Simulation summary

CaC2-type YC2 was studied in r²SCAN, where its thermal expansion at 300 K (a) equals 13.2 ppm/K, its thermal expansion at 300 K (b) equals 13.2 ppm/K and its thermal expansion at 300 K (c) equals 4.1 ppm/K. When it is measured, the linear thermal expansion coefficient is 7 10⁻⁶/K (293 to 1273 K).
orthorhombic Nb7B6C3 [#65] was studied in r²SCAN, where its thermal expansion at 300 K (a) equals 4.3 ppm/K, its thermal expansion at 300 K (b) equals 5.6 ppm/K and its thermal expansion at 300 K (c) equals 7.2 ppm/K.